Simulation summary

formula, system, theory, calculated smallest direct gap [eV], lab value
gamma-InSe, "sheet, 1 layer", r2SCAN+rVV10, 2.118, "bulk InSe (rhombohedral, R3m): smallest direct gap 1.35 eV"